Calculated properties

We ran HSE06 on monoclinic Ca$_{4}$TaNbN$_{6}$ (C2, no. 5) (remark: doubtful: it includes the strain energy of another functional's geometry) and found that its ΔE$_{f}$ is -1.26 eV per atom.
When NaLi2BiBr6 (R3) is calculated with AM05, the ΔE$_{f}$ is -1.26 eV per atom.
We ran PET-MAD-S 1.6 (machine-learned potential) on YZr2Rh2Pt (I4/mmm) and found that its ΔE$_{f}$ is -0.97 eV per atom.
We ran r²SCAN on monoclinic Na$_{4}$HCl$_{2}$Br (P2/m, no. 10) and found that its ΔE$_{f}$ is -1.54 eV per atom.
When tetragonal MgCdZn$_{2}$O$_{4}$ (I-42m, no. 121) is calculated with PBEsol, the ΔE$_{f}$ is -1.63 eV per atom.
We ran PBEsol on RbCsHgTe (F-43m) and found that its ΔE$_{f}$ is -0.73 eV per atom.
When trigonal HfTi$_{2}$GeC$_{4}$ (P3m1, no. 156) is calculated with SevenNet-0 (machine-learned potential) (remark: doubtful: it relaxed to a cell whose proportions differ from the given one's by over 8%), the ΔE$_{f}$ is -0.10 eV per atom.
When chalcopyrite CuInSe2 (I-42d) is calculated with r²SCAN, the ΔE$_{f}$ is -0.56 eV per atom. When it is measured, the formation enthalpy is -200 kJ/mol.
We ran SCAN on orthorhombic IrRuSi$_{2}$ (Pmn2$_{1}$, no. 31) (remark: doubtful: it includes the strain energy of another functional's geometry) and found that its ΔE$_{f}$ is -0.71 eV per atom.
We ran r²SCAN on trigonal Sn$_{4}$Ge$_{7}$Si (P3m1, no. 156) and found that its ΔE$_{f}$ is 0.11 eV per atom.
We ran LDA on tetragonal Ta$_{2}$W$_{2}$Nb (I4mm, no. 107) and found that its ΔE$_{f}$ is -0.09 eV per atom.
We ran SG4 on rhombohedral TiNbC (R-3m, no. 166) and found that its ΔE$_{f}$ is -0.63 eV per atom.
When hexagonal CaScB$_{4}$ (P6/mmm, no. 191) is calculated with PET-OMat-S (machine-learned potential), the ΔE$_{f}$ is -0.48 eV per atom.
We ran HSE06+D3(BJ) on monoclinic HfPt$_{2}$S$_{2}$Se$_{4}$ (Cm, no. 8) (remark: doubtful: it includes the strain energy of another functional's geometry) and found that its ΔE$_{f}$ is -0.83 eV per atom.
We ran PET-OMat-S (machine-learned potential) on AuPd2Sn (I-4m2) and found that its ΔE$_{f}$ is -0.36 eV per atom.
When Heusler Co$_{2}$FeSn is calculated with PET-OMat-S (machine-learned potential), the ΔE$_{f}$ is -0.02 eV per atom.
We ran HSE06 on FeSi (Pm-3m) (remark: doubtful: it includes the strain energy of another functional's geometry) and found that its ΔE$_{f}$ is 0.01 eV per atom. In the lab, FeSi (P213) shows a formation enthalpy of -80.3 kJ/mol (298 K).
We ran r²SCAN on cubic Hg$_{3}$ZnS$_{4}$ (P-43m, no. 215) and found that its ΔE$_{f}$ is -0.41 eV per atom.
We ran rVV10 on rhombohedral LiAgTeBr$_{6}$ (R3, no. 146) and found that its ΔE$_{f}$ is -0.89 eV per atom.
When monoclinic C$_{4}$O$_{6}$ (P2$_{1}$/c, no. 14) is calculated with rVV10, the ΔE$_{f}$ is -0.80 eV per atom.
We ran TM on cubic Zr$_{4}$GeSn$_{3}$ (P-43m, no. 215) and found that its ΔE$_{f}$ is 0.61 eV per atom.
When cubic Ca$_{2}$PdPt (Fm-3m, no. 225) is calculated with revTPSS, the ΔE$_{f}$ is -0.64 eV per atom.
When orthorhombic Mo$_{2}$InSn$_{3}$ (Fmm2, no. 42) is calculated with PBEsol, the ΔE$_{f}$ is 0.03 eV per atom.
When Sr2PtSe (R-3m) is calculated with vdW-DF-cx, the ΔE$_{f}$ is -1.40 eV per atom.
When cubic YAuAgAl (F-43m, no. 216) is calculated with optB86b-vdW, the ΔE$_{f}$ is -0.57 eV per atom.
We ran PET-OMAD-S (machine-learned potential) on tetragonal In$_{5}$P$_{3}$As$_{2}$ (I-4m2, no. 119) and found that its ΔE$_{f}$ is -0.20 eV per atom.
We ran rVV10 on monoclinic Sn$_{4}$SeS$_{5}$ (Pm, no. 6) and found that its ΔE$_{f}$ is -0.48 eV per atom.
When rhombohedral SrPdPt$_{3}$Ag (R3m, no. 160) is calculated with r²SCAN, the ΔE$_{f}$ is -0.50 eV per atom.
We ran LDA on NaAsSe2 (R3m) and found that its ΔE$_{f}$ is -0.52 eV per atom.
We ran PBEsol on monoclinic In$_{3}$Ga$_{2}$P$_{2}$Bi$_{3}$ (C2, no. 5) and found that its ΔE$_{f}$ is -0.04 eV per atom.
When orthorhombic Nb$_{4}$VGe (Amm2, no. 38) is calculated with r²SCAN, the ΔE$_{f}$ is -0.16 eV per atom.
When rhombohedral CdCo$_{3}$O$_{4}$ (R3m, no. 160) is calculated with LDA (remark: not the ground state; doubtful: it includes the strain energy of another functional's geometry), the ΔE$_{f}$ is -0.82 eV per atom.